Crystal; Symmetry; Case; Method; Remark; Surface formation energy [J/m2]
orthorhombic NbVCr (013) surface; Imma; -; r²SCAN; -; 2.85
rhombohedral Y2Ni3Ir (20-25) surface; R-3m; non-spin-polarized; GGA-PBEsol; -; 1.89
rhombohedral Ba6PtCu (01-12) surface; R-3; -; r²SCAN; -; 0.38
tetragonal CuCdAuSiSe4 (001) surface; I-4; -; r²SCAN; perhaps lowered by a distortion; 0.86
ScCrO3; R3c; (0001) surface; r²SCAN; may be polar; 1.82
tetragonal Li2ZnSnTe4 (116) surface; I-42m; -; r2SCAN+rVV10; -; 0.47
monoclinic lithium tetrachlorogallate (011) surface; P21/c; -; r²SCAN; -; 0.05
tetragonal MgZnPtO4 (103) surface; P4122; -; r²SCAN; may be polar; 1.87
monoclinic Y6Pt2C (10-2) surface; P21/c; -; r²SCAN; -; 1.11
β-NaFeO2-type magnesium silicon nitride (100) surface; -; -; r2SCAN+rVV10; -; 2.28
monoclinic Sc6GeSe5 (131) surface; C2/m; -; GGA-PBEsol; -; 0.61
monoclinic KScGe2O6 (11-1) surface; C2/c; -; r²SCAN; -; 0.80
double perovskite tricalcium tungstate (001) surface; -; -; r2SCAN+rVV10; -; 1.32
trigonal CaZn2As2 (20-21) surface; P-3m1; -; r2SCAN+rVV10; -; 0.80
purple plague (AuAl2); Fm-3m; (331) surface; r²SCAN; -; 1.31
rhombohedral ZnAlAsTe (01-18) surface; R3m; -; r2SCAN+rVV10; -; 0.66
ScVSi; P4/nmm; (001) surface; GGA-PBEsol; -; 1.18
sigma-Ta2Al (111) surface; P42/mnm; -; r²SCAN; -; 2.64
orthorhombic BaAg2Zn3 (110) surface; Cmcm; -; r²SCAN; -; 0.72
W2Si; I4/mcm; (332) surface; r2SCAN+rVV10; -; 3.04
tetragonal Pr2BiN (001) surface; P4/nmm; -; r²SCAN; -; 0.33
Pt2Ge3; Pnma; (210) surface; r²SCAN; -; 1.15
Sr3Zn2Bi4; C2/m; (001) surface; r2SCAN+rVV10; -; 0.54
rhombohedral InSn2S4 (0001) surface; R-3m; -; r2SCAN+rVV10; -; 0.16